Simulation summary

* ordered PbHgSe1.5Te0.5 (P3m1): PBEsol (remark: without LO-TO splitting) highest phonon wavenumber at q = 0 (without LO–TO splitting) 153 cm^-1
* KTaF6 (R-3m): SevenNet-l3i5 (machine-learned potential) (remark: without LO-TO splitting) highest phonon wavenumber at q = 0 (without LO–TO splitting) 661 cm^-1
* Hf3Rh6Zn2Ga (Immm): r2SCAN (remark: without LO-TO splitting) highest phonon wavenumber at q = 0 (without LO–TO splitting) 204 cm^-1
* baddeleyite TiO2, -1.5% biaxial strain in the (001) plane: PBEsol (remark: without LO-TO splitting) highest phonon wavenumber at q = 0 (without LO–TO splitting) 807 cm^-1; vs experiment: unstrained TiO2 (rutile, P42/mnm): highest zone-centre phonon = 826 cm⁻¹ (single crystal, B2g mode)